1. AgMnSbO4F2 in P21/c: r2SCAN+U+rVV10 highest magnetic moment on any atom 2.62 Bohr magnetons, magnetization 0.00 T, E(lowest non-FM order) − E(FM) -4 meV per magnetic atom